{"compound": "amorphous Si3N4, surface groups: 4.3 NH2/nm² + 4.3 NH/nm²", "system": "reaction Mo(CO)6 → Mo(CO)5* + CO at a full inhibitor layer of butylamine (bound by BuNH2 → C4H11N*; 1.7 per nm²), 1.16 nm² periodic slab, gas held at 10 Pa", "method": "transition-state theory on rev-vdW-DF2//r2SCAN+rVV10", "remark": "not checked against measurements; its edge-sharing tetrahedra may be unusually reactive; one patch of a glass that a learned potential made; the reference layer relaxed to a lower form; the slab has a lower form; with estimated vibrations", "Arrhenius activation energy of the reaction from the adsorbed state at 250 °C [eV]": 1.05, "log10 of the first-order rate constant for reaction of the adsorbed species, in s⁻¹, at 250 °C": 2.4, "log kb (base 10, backward reaction, s⁻¹) at 250 °C": 5.5, "log10 γ (γ = reaction probability per collision) at 250 °C": -10.6}
{"compound": "a-SiO2 slab with 4.1 surface OH per nm²", "system": "reaction O-H* + Hf(NMe2)4 → O-Hf(NMe2)3* + HNMe2 (Hf(NMe2)4 = tetrakis(dimethylamido)hafnium) at a full inhibitor layer of dichlorodimethylsilane (bound by SiMe2Cl2 + H* → SiC2H6Cl* + HCl; 2.8 per nm²), 1.45 nm² periodic slab, gas held at 10 Pa", "method": "transition-state theory on optB88-vdW//r2SCAN+rVV10", "remark": "not checked against measurements; from a constrained structure, not a true saddle; one patch of a glass that a learned potential made; the slab has a lower form; with estimated vibrations", "Arrhenius activation energy of the reaction from the adsorbed state at 250 °C [eV]": 0.14, "log10 of the first-order rate constant for reaction of the adsorbed species, in s⁻¹, at 250 °C": 8.5, "log kb (base 10, backward reaction, s⁻¹) at 250 °C": 6.5, "log10 γ (γ = reaction probability per collision) at 250 °C": -2.8}